DFT results

| formula | theory | remark | result |
|---|---|---|---|
| Fm-3m Ca(100) on P4/nmm WO3(001) | r²SCAN+rVV10 with HSE06 band edges | this method failed a lab check: a barrier's change between two metals on one substrate | φ<sub>Bn</sub> -0.920 eV; φ<sub>Bp</sub> 2.58 eV |
| Y<sub>3</sub>Si<sub>5</sub> in contact with GaP (001) | r²SCAN with HSE06 band edges | this method failed a lab check: a barrier's change between two contacts on one III–V crystal; this method failed a lab check: a barrier's change between two nitrides or other such compounds on Si or Ge | φ<sub>Bn</sub> 1.05 eV; φ<sub>Bp</sub> 1.19 eV |
| Be on SiGe(110) | r²SCAN with HSE06 band edges | - | φ<sub>Bn</sub> 0.527 eV; φ<sub>Bp</sub> 0.508 eV |
| Fm-3m ScS(100) on Pnma Ca2Si(001) | r²SCAN+rVV10 with HSE06 band edges | this method failed a lab check: a barrier's change between two metals on one substrate | φ<sub>Bn</sub> 0.513 eV; φ<sub>Bp</sub> 0.163 eV |
| Cmcm NiB(110) on I41/a CaWO4(001) | r²SCAN+rVV10 with HSE06 band edges | this method failed a lab check: a barrier's change between two metals on one substrate | φ<sub>Bn</sub> 1.17 eV; φ<sub>Bp</sub> 4.41 eV |
| Fm-3m Al(110) on C2/c YNbO4(010), fit 2 | r²SCAN+rVV10 with HSE06 band edges | this method failed a lab check: a barrier's change between two metals on one substrate | φ<sub>Bn</sub> 0.477 eV; φ<sub>Bp</sub> 4.71 eV |
| I4/mmm TaNi2(001) on P-43m Cu3VSe4(110) | r²SCAN+rVV10 with HSE06 band edges | this method failed a lab check: a barrier's change between two metals on one substrate | φ<sub>Bn</sub> 0.651 eV; φ<sub>Bp</sub> 1.05 eV |
| Im-3m Ta(110) on Fd-3m ZnGa2O4(110) | r²SCAN+rVV10 with HSE06 band edges | this method failed a lab check: a barrier's change between two metals on one substrate | φ<sub>Bn</sub> 0.245 eV; φ<sub>Bp</sub> 4.17 eV |
| YSi in contact with SiGe (110) | r²SCAN with HSE06 band edges | - | φ<sub>Bn</sub> 0.707 eV; φ<sub>Bp</sub> 0.327 eV |
| Li<sub>2</sub>O (111)–Fe (110) interface | r²SCAN+rVV10 with HSE06 band edges | - | φ<sub>Bn</sub> 4.38 eV |
| Y<sub>2</sub>BiO<sub>2</sub> (103) [I4/mmm] on an In<sub>6</sub>S<sub>7</sub> (001) [P2<sub>1</sub>/m] substrate | r²SCAN+rVV10 with HSE06 band edges | this method failed a lab check: a barrier's change between two metals on one substrate | φ<sub>Bn</sub> -0.0120 eV; φ<sub>Bp</sub> 0.717 eV |
| P21/m Ta2Se3(10-1) on Pmn21 AgCd2GaS4(100) | r²SCAN+rVV10 with HSE06 band edges | this method failed a lab check: a barrier's change between two metals on one substrate | φ<sub>Bn</sub> 0.544 eV; φ<sub>Bp</sub> 1.68 eV |
| CaSi in contact with InGaAs<sub>2</sub> (110) | r²SCAN with HSE06 band edges | this method failed a lab check: a barrier's change between two contacts on one III–V crystal; this method failed a lab check: a barrier's change between two nitrides or other such compounds on Si or Ge | φ<sub>Bn</sub> -0.392 eV; φ<sub>Bp</sub> 0.910 eV |
| Cr in contact with SiGe (110) | r²SCAN with HSE06 band edges | - | φ<sub>Bn</sub> 0.371 eV; φ<sub>Bp</sub> 0.663 eV |
| Al (110) [Fm-3m] on an AlF<sub>3</sub> (10-14) [R-3c] substrate | r²SCAN+rVV10 with HSE06 band edges | this method failed a lab check: a barrier's change between two metals on one substrate | φ<sub>Bn</sub> 2.75 eV; φ<sub>Bp</sub> 8.00 eV |
| Cr (100) [Im-3m] on an AlP (110) [F-43m] substrate | r²SCAN+rVV10 with HSE06 band edges | this method failed a lab check: a barrier's change between two metals on one substrate | φ<sub>Bn</sub> 0.783 eV; φ<sub>Bp</sub> 1.48 eV |